* zinc-blende ZnS(110), with one H2S for each top Zn, a third of them split into SH and H, surface S atom (bonded to 3 Zn, and to Zn of the adsorbate; 2.0 Å below the adsorbate-free surface's top heavy atom) beside the adsorbed product of the step S-H* + ZnEt2 → S-ZnEt* + C2H6, coverage 0.82 per nm²: r2SCAN on r2SCAN+rVV10 geometries (remark: the surface is metastable, as it has a lower form; the product may have lower forms) Bader charge of S (ground state) -0.95 e, Bader charge of S (with the core hole, counting its charge) -0.62 e